Calculated properties

We ran rev-vdW-DF2+U on substitutional Sb on the Se site (Sb_Se) in MgZnSeTe (space group R3m, no. 160) (1-in-7 replacement) and found that its total spin magnetic moment of the cell is 0.998 Bohr magnetons and its maximum spin magnetic moment on a single atom is 0.209 Bohr magnetons.
We ran optB88-vdW on substitutional N on the O site (N_O) (site 3 of 3) in Rb2LiAsO4 (space group Cmc2_1, no. 36) (1-in-24 replacement) and found that its total spin magnetic moment of the cell is 1 Bohr magnetons and its maximum spin magnetic moment on a single atom is 0.734 Bohr magnetons.
When substitutional Pt on the In site (Pt_In) in h-yttrium indium oxide (1-in-6 replacement) is calculated with PBEsol, the total spin magnetic moment of the cell is 1 Bohr magnetons and the maximum spin magnetic moment on a single atom is 0.399 Bohr magnetons.
When Ti substituting for Mg (site 2 of 2) in Mg3V2O8 (space group Cmce) (1 in 6) is calculated with r²SCAN, the total spin magnetic moment of the cell is 2 Bohr magnetons and the maximum spin magnetic moment on a single atom is 0.627 Bohr magnetons.
We ran r²SCAN+rVV10 on a neutral Ge vacancy (V_Ge) (next to 1 Ge, 1 Si and 2 Sn) in SnGe5Si8 (space group Cm, no. 8) (42 atoms per supercell) (remark: doubtful: the moment doesn't fit the electron count, so bands are partly filled on this k-mesh) and found that its total spin magnetic moment of the cell is 1.167 Bohr magnetons and its maximum spin magnetic moment on a single atom is 0.196 Bohr magnetons.
We ran PBEsol on substitutional Ni on the Al site (Ni_Al) in calcite-type aluminum orthoborate (1-in-8 replacement) and found that its total spin magnetic moment of the cell is 0.999 Bohr magnetons and its maximum spin magnetic moment on a single atom is 0.771 Bohr magnetons.
When substitutional Ge on the Bi site (Ge_Bi) (site 1 of 2) in BiAs2S4 (space group P1, no. 1) (1-in-4 replacement) is calculated with SCAN+rVV10, the total spin magnetic moment of the cell is 0.999 Bohr magnetons and the maximum spin magnetic moment on a single atom is 0.178 Bohr magnetons.
We ran HSE06 on substitutional Mn on the Nb site (Mn_Nb) in rock-salt niobium monocarbide (space group Fm-3m, no. 225) (1-in-16 replacement) (remark: doubtful) and found that its total spin magnetic moment of the cell is 2.973 Bohr magnetons.
We ran r²SCAN on Fe substituting for V in tetragonal LaVO4 (space group I41/amd) (1 in 6) and found that its total spin magnetic moment of the cell is 3 Bohr magnetons and its maximum spin magnetic moment on a single atom is 2.174 Bohr magnetons.
When S substituting for O (3-fold site) in a sheet of MnTeMoO6 (1 in 24) is calculated with r²SCAN (remark: not the ground state), the total spin magnetic moment of the cell is 20 Bohr magnetons and the maximum spin magnetic moment on a single atom is 4.375 Bohr magnetons.
When substitutional Mo on the Ge site (Mo_Ge) in post-perovskite magnesium metagermanate (1-in-6 replacement) is calculated with r²SCAN, the total spin magnetic moment of the cell is 2 Bohr magnetons.
We ran r²SCAN+rVV10 on substitutional Al on the Ni site (Al_Ni) in spinel nickel germanate (1-in-8 replacement) (remark: doubtful: the moment doesn't fit the electron count, so bands are partly filled on this k-mesh) and found that its total spin magnetic moment of the cell is 13.14 Bohr magnetons and its maximum spin magnetic moment on a single atom is 1.639 Bohr magnetons.
We ran LDA on a neutral F vacancy (V_F) (site 3 of 4) in KSb4F13 (space group I-4, no. 82) (36 atoms per supercell) and found that its total spin magnetic moment of the cell is 1 Bohr magnetons and its maximum spin magnetic moment on a single atom is 0.888 Bohr magnetons.
When Mg substituting for Li in LiScTi2O6 (space group Pmc21) (1 in 4) is calculated with PBEsol, the total spin magnetic moment of the cell is 1 Bohr magnetons and the maximum spin magnetic moment on a single atom is 0.119 Bohr magnetons.
We ran HSE06 on substitutional Ca on the K site (Ca_K) in a sheet of KOsOCl4 (1-in-4 replacement) (remark: doubtful) and found that its total spin magnetic moment of the cell is 0.973 Bohr magnetons.
We ran r²SCAN+D3(BJ) on substitutional In on the Sn site (In_Sn) (site 2 of 2) in TiSn4S10 (space group P-3m1, no. 164) (1-in-16 replacement) (remark: doubtful) and found that its total spin magnetic moment of the cell is 0.990 Bohr magnetons.
When substitutional Pd on the Rh site (Pd_Rh) in MnRh2S4 (space group I4_1/amd, no. 141) (1-in-8 replacement) is calculated with LDA (remark: doubtful), the total spin magnetic moment of the cell is 0.001 Bohr magnetons and the maximum spin magnetic moment on a single atom is 3.917 Bohr magnetons.
When substitutional Rb on the Cs site (Rb_Cs) (site 2 of 2) in CsFeF4 (space group P4/nmm, no. 129) (1-in-4 replacement) is calculated with r²SCAN (remark: not the ground state), the total spin magnetic moment of the cell is 20 Bohr magnetons and the maximum spin magnetic moment on a single atom is 4.294 Bohr magnetons.
When a neutral H interstitial in FrLiPo (space group P4/nmm) (24-atom cell) is calculated with r²SCAN+D4, the total spin magnetic moment of the cell is 0.924 Bohr magnetons and the maximum spin magnetic moment on a single atom is 0.386 Bohr magnetons.
We ran TASK on Cl substituting for Se (next to 1 Be) in MgBeSe2 (space group Cm) (1 in 24) and found that its total spin magnetic moment of the cell is 0.981 Bohr magnetons and its maximum spin magnetic moment on a single atom is 0.205 Bohr magnetons.
We ran SCAN+rVV10 on Te substituting for Ru in FeSi-type RuSi (space group P213) (1 in 16) (remark: doubtful) and found that its total spin magnetic moment of the cell is 2 Bohr magnetons and its maximum spin magnetic moment on a single atom is 0.283 Bohr magnetons.
When Mo substituting for Nb in Li2TaNbO6 (space group P4mm) (1 in 4) is calculated with MS-B86bl, the total spin magnetic moment of the cell is 1 Bohr magnetons and the maximum spin magnetic moment on a single atom is 0.728 Bohr magnetons.
We ran SCAN+rVV10 on substitutional Ta on the Ru site (Ta_Ru) in Sr3CoRuO6 (space group R-3c, no. 167) (1-in-4 replacement) and found that its total spin magnetic moment of the cell is 17 Bohr magnetons and its maximum spin magnetic moment on a single atom is 2.550 Bohr magnetons.
We ran HSE06 on substitutional Zn on the Na site (Zn_Na) in KNaOsCl6 (space group P312, no. 149) (1-in-6 replacement) and found that its total spin magnetic moment of the cell is 11 Bohr magnetons and its maximum spin magnetic moment on a single atom is 1.409 Bohr magnetons.
When a neutral Al vacancy in AlB4N5 (space group Imm2) (50-atom cell) is calculated with PBEsol, the total spin magnetic moment of the cell is 1 Bohr magnetons and the maximum spin magnetic moment on a single atom is 0.248 Bohr magnetons.
We ran WC on Se substituting for N (5-fold site) in Rb2N3I (space group P4/mbm) (1 in 12) and found that its total spin magnetic moment of the cell is 1 Bohr magnetons and its maximum spin magnetic moment on a single atom is 0.402 Bohr magnetons.
We ran PBEsol on substitutional Cu on the Zn site (Cu_Zn) (site 1 of 2) in Mg3CdZn2O6 (space group Pmm2, no. 25) (1-in-8 replacement) and found that its total spin magnetic moment of the cell is 1 Bohr magnetons and its maximum spin magnetic moment on a single atom is 0.574 Bohr magnetons.
We ran r²SCAN+rVV10 on substitutional N on the O site (N_O) (site 4 of 6) in In2CrMnO6 (space group P1, no. 1) (1-in-18 replacement) and found that its total spin magnetic moment of the cell is 20 Bohr magnetons and its maximum spin magnetic moment on a single atom is 3.489 Bohr magnetons.
We ran LDA on the neutral H interstitial (H_i) in InAl3PAs3 (space group P3m1, no. 156) (48 atoms per supercell) (remark: doubtful) and found that its total spin magnetic moment of the cell is 0.333 Bohr magnetons and its maximum spin magnetic moment on a single atom is 0.106 Bohr magnetons.
We ran optB88-vdW on a neutral In vacancy (next to 3 As and 1 S) in In5As3S3 (space group Pm) (33-atom cell) (remark: doubtful: the moment doesn't fit the electron count, so bands are partly filled on this k-mesh) and found that its total spin magnetic moment of the cell is 0.670 Bohr magnetons and its maximum spin magnetic moment on a single atom is 0.083 Bohr magnetons.
We ran LDA on substitutional Zn on the Al site (Zn_Al) in α-cristobalite aluminium phosphate (1-in-4 replacement) and found that its total spin magnetic moment of the cell is 0.996 Bohr magnetons and its maximum spin magnetic moment on a single atom is 0.122 Bohr magnetons.
When substitutional Se on the S site (Se_S) (site 1 of 2) in Mg5MnS6 (space group C2/m, no. 12) (4.17% Se doping) is calculated with PBEsol, the total spin magnetic moment of the cell is 20 Bohr magnetons and the maximum spin magnetic moment on a single atom is 4.332 Bohr magnetons.